Computed values

crystal & space group & case & theory & remark & metastable transition level above valence band (-1/-2) [eV] & metastable transition level below conduction band (-1/-2) [eV] \\
\hline
monoclinic HfO2 & P21/c & S on O's site next to W on Hf's site & HSE06 & a level of S_O–W_Hf may be missing & 5.42 & 0.27 \\